DFT results

Crystal & Symmetry & experimental value & Functional & Remark & Energy of formation [eV per atom] \\
\hline
CaMn$_2$O$_8$ & P-3m1 & - & LAK & doubtful: it includes the strain energy of another functional's geometry & -1.6 \\
Ca3CoO & Pm-3m & - & r2SCAN-L & - & -1.1 \\
CrPS$_2$ & C2/m & - & r2SCAN+rVV10 & doubtful: it includes the strain energy of another functional's geometry & -0.4 \\
FePtO$_4$ & Imm2 & - & GAM & - & -0.5 \\
In5AsSb4 & Cmmm & - & MS-PBEl & doubtful: it includes the strain energy of another functional's geometry & 0.1 \\
IrCo & Pm-3m & - & LDA & not the ground state & 0.3 \\
ordered Ta$_{0.4}$Nb$_{0.6}$ & I4/mmm & - & r2SCAN+SOC & - & 0.0 \\
Ti$_2$Au$_2$C & R-3m & - & LDA & - & -0.6 \\
Pd$_9$Ni$_2$Te & P4/mmm & - & r²SCAN & doubtful: it includes the strain energy of another functional's geometry & 0.0 \\
ordered Mg$_{0.5}$Hg$_{0.5}$S & Cm & - & r²SCAN & - & -0.9 \\
6R-TaS2 & R3m & TaS2 (phase not stated): formation enthalpy -354 kJ/mol, or -1.223 eV/atom (298.15 K) & RPA@r2SCAN & doubtful: it includes the strain energy of another functional's geometry & -1.2 \\
HfWSe4 & P2/m & - & rVV10 & - & -0.7 \\